Simulation summary

We ran LDA on Ga4TeSe2S [P3m1, #156] ((0001) biaxial strain, ε = -2.4%) and found that its strain energy is 10.43 meV atom⁻¹ and its ⟨σ_∥⟩ (tension positive) is -3.034 GPa.

When Al3P2As [P3m1, #156] (+1.5% uniaxial deformation along [0001], cell otherwise fixed) is calculated with MS2, the strain energy is 2.542 meV atom⁻¹ and the longitudinal stress in uniaxial tension (+) or compression (−) is 2.535 GPa.

We ran r²SCAN on BaCaTi2O6 [Fm-3m, #225] ((111) biaxial strain, ε = +1.5%) and found that its strain energy is 6.485 meV atom⁻¹ and its ⟨σ_∥⟩ (tension positive) is 5.598 GPa.

We ran rigid-ion Morse (force field) on ordered Sn0.25Si0.75O2 [P2/m, #10] (uniaxial [001] strain of -0.75%) and found that its strain energy is 0.529 meV atom⁻¹ and its longitudinal stress in uniaxial tension (+) or compression (−) is -2.468 GPa.

When ordered W0.5Mo0.5Si2 [P2, #3] ((001) biaxial strain, ε = -3%) is calculated with PET-OMat-S (machine-learned potential), the strain energy is 29.85 meV atom⁻¹ and the ⟨σ_∥⟩ (tension positive) is -12.69 GPa.

We ran MACE-MPA-0 (machine-learned potential) on Cu2ZnGeTe4 [I-4] (-1.6% biaxial strain in the (001) plane) and found that its strain energy is 2.241 meV atom⁻¹ and its ⟨σ_∥⟩ (tension positive) is -0.794 GPa.

We ran MACE-MPA-0 (machine-learned potential) on HfNi2Si2 [I4/mmm, #139] (uniaxial [001] strain of +2%) and found that its strain energy is 2.595 meV atom⁻¹ and its longitudinal stress in uniaxial tension (+) or compression (−) is 3.027 GPa.

When Li2TaNbO6 [R3, #146] (uniaxial [1-100] strain of +0.8%) is calculated with PBEsol, the strain energy is 0.257 meV atom⁻¹ and the longitudinal stress in uniaxial tension (+) or compression (−) is 1.502 GPa.

We ran PBEsol on ordered Sn0.5Ge0.5O2 [Cmmm, #65] ((001) biaxial strain, ε = +0.75%) and found that its strain energy is 1.038 meV atom⁻¹ and its ⟨σ_∥⟩ (tension positive) is 2.398 GPa.

When Heusler Co2MnSi [Fm-3m] (+4.5% shear strain between [110] and [001]) is calculated with PET-OMat-S (machine-learned potential), the strain energy is 10.25 meV atom⁻¹ and the shearing stress is 6.520 GPa.

We ran PET-OMAD-S (machine-learned potential) on TaCuS2 [P6_3mc, #186] ((0001) biaxial strain, ε = +3%) and found that its strain energy is 17.43 meV atom⁻¹ and its ⟨σ_∥⟩ (tension positive) is 5.851 GPa.

We ran PET-OMat-S (machine-learned potential) on In4GaAlN6 [P3m1] (+2% uniaxial strain along [11-20]) and found that its strain energy is 3.104 meV atom⁻¹ and its longitudinal stress in uniaxial tension (+) or compression (−) is 3.376 GPa.

We ran PET-OMat-S+D3(BJ) (machine-learned potential) on ordered Cd0.2Hg0.8Te [I-4m2, #119] (+1.5% (100) biaxial strain, out-of-plane dimension fixed) and found that its strain energy is 4.244 meV atom⁻¹ and its ⟨σ_∥⟩ (tension positive) is 1.202 GPa.

We ran LDA on a nanosheet of BiSb3S6 (both in-plane lattice constants changed by +1.6%) and found that its strain energy is 2.794 meV atom⁻¹ and its average in-plane stress (tensile positive) is 1.194 N/m.

We ran MACE-MPA-0 (machine-learned potential) on Zr2Te3 [R-3, #148] (uniaxial [0001] strain of +0.5%) and found that its strain energy is 0.126 meV atom⁻¹ and its longitudinal stress in uniaxial tension (+) or compression (−) is 0.283 GPa.

When InN ((10-10) biaxial strain, ε = +1.5%) is calculated with PBE+D3(BJ), the strain energy is 4.595 meV atom⁻¹ and the ⟨σ_∥⟩ (tension positive) is 3.065 GPa.

When Be10ZnCdO12 [P1, #1] ((010) biaxial strain, ε = +1%) is calculated with MACE-MPA-0 (machine-learned potential), the strain energy is 1.599 meV atom⁻¹ and the ⟨σ_∥⟩ (tension positive) is 3.095 GPa.

When LiMg2Pt [Fm-3m] (+0.5% biaxial strain in the (001) plane) is calculated with PET-OMAD-S (machine-learned potential), the strain energy is 0.200 meV atom⁻¹ and the ⟨σ_∥⟩ (tension positive) is 0.402 GPa.

When gamma-GaSe [R3m] (+1% biaxial strain in the (0001) plane) is calculated with optB88-vdW, the strain energy is 1.766 meV atom⁻¹ and the ⟨σ_∥⟩ (tension positive) is 0.981 GPa.

When In2GaBAs4 [I-4, #82] (+2% (100) biaxial strain, out-of-plane dimension fixed) is calculated with PBEsol, the strain energy is 8.380 meV atom⁻¹ and the ⟨σ_∥⟩ (tension positive) is 3.052 GPa.

When 2H-GaSb ((10-10) biaxial strain, ε = +2%) is calculated with LDA, the strain energy is 7.805 meV atom⁻¹ and the ⟨σ_∥⟩ (tension positive) is 2.208 GPa.

When CaGe2O5 [P-1, #2] (uniaxial [010] strain of +3%) is calculated with PBE, the strain energy is 4.640 meV atom⁻¹ and the longitudinal stress in uniaxial tension (+) or compression (−) is 4.501 GPa.

When NiCu2Al [P2/m, #10] ((001) biaxial strain, ε = +1%) is calculated with PET-OMat-S (machine-learned potential), the strain energy is 2.159 meV atom⁻¹ and the ⟨σ_∥⟩ (tension positive) is 2.800 GPa.

When HfAsI [P3m1, #156] (+2% (0001) biaxial strain, out-of-plane dimension fixed) is calculated with PBE+D3(BJ), the strain energy is 7.119 meV atom⁻¹ and the ⟨σ_∥⟩ (tension positive) is 2.048 GPa.